crystal; symmetry; method; enthalpy of formation [eV atom⁻¹]
Ba2CaRuSb3; #1; r2SCAN meta-GGA; -1.0